At the HSE06 level, Mg2As2O7·2H2O (space group No. 14) shows a calculated least direct gap of 5.85 eV.
At the r2SCAN level, a (101)-oriented MgIrSi surface (space group No. 62) shows a work function of 3.77 eV.
At the r2SCAN level, SrCaSi (space group No. 62) shows a density of 2.85 g/cm³, an energy above competing phases of -19 meV/atom and a cohesive energy of 3.40 eV/atom.
At the the study of a defect (r²SCAN, against HSE06's band edges) level, an interstitial magnesium atom (Mg_i) in Sr6Si2O (space group No. 14) shows a defect's formation energy in mid-gap, under the growth that favours it of 1.85 eV and an interstitial's formation energy in mid-gap, from its element of 1.68 eV.
At the r²SCAN+U level, VMo3O6 (space group No. 146) shows a shear modulus of 59 GPa and a Young's modulus of 161 GPa.
At the r²SCAN+rVV10 level, ordered InAs0.25P0.75 (space group No. 38) shows a shear modulus of 32 GPa and a Young's modulus of 84 GPa.
According to r2SCAN, Er2CuGe6 (space group Amm2) has a volume of 19.0 Å³/atom.
At the r2SCAN level, a (100)-oriented BaCu2O2 surface (space group No. 141) shows an ionization energy of 3.41 eV.
At the HSE06 level, SrGeO2 (space group No. 59) shows a calculated least direct gap of 2.88 eV and a calculated band gap with spin-orbit coupling of 2.88 eV.
At the the study of a defect (r²SCAN, against HSE06's band edges) level, a carbon-for-oxygen substitution (C_O) in Sm2MgPdO6 (space group No. 14) shows a defect's formation energy in mid-gap, under the growth that favours it of 8.48 eV.
According to r2SCAN, SrPbTi2O6 (space group No. 38) has a shear modulus of 65 GPa and a Young's modulus of 163 GPa.
At the the study of a defect (r²SCAN+rVV10, against HSE06's band edges) level, a sodium-for-strontium substitution (Na_Sr) in Sr4Bi2O (space group No. 107) shows a defect's formation energy in mid-gap, under the growth that favours it of -0.13 eV.